DFT results

When an O atom (bonded to 1 In and 2 Ga; 2.78 Å from the defect) at an O vacancy holding one H (charge -1; as H on metal; the missing O was bonded to 1 Ga and 2 Zn; nearest metals Ga at 1.8 Å, Zn at 2.0 Å, Zn at 2.7 Å, Ga at 3.0 Å and Ga at 3.3 Å) in a-InGaZnO$_{4}$ (cooling rate 3 K/ps) is calculated with r²SCAN (remark: not checked against measurements; a learned potential made the glass; metals trap two of the electrons, and in HSE06 such forms are almost never as stable as charge +1; includes a lasting rearrangement of the glass; without the cell's charged background, about 0.2 eV higher per unit of positive charge; with the core hole its sign may differ), the initial-state oxygen 1s core-electron binding energy minus its mean value in the film without defects is -0.04 eV and the O 1s binding energy shift in the initial-state approximation, relative to the same atom without the defect is -0.03 eV.